Computed values

Crystal	Space group	Method	Remark	Formation energy [eV/atom]
intermetallic AuAgCu2In	#160	DFT-HSE06	doubtful: it includes the strain energy of another functional's geometry	0.1
Ta3NbW2C3	P3m1	WC	doubtful: it includes the strain energy of another functional's geometry	-0.5
RuAuNi4Si6 (ruthenium gold nickel silicide)	#25	optB88-vdW	-	-0.2
La6Sn3S2 (lanthanum tin sulfide)	#139	DFT-r2SCAN	-	-1.2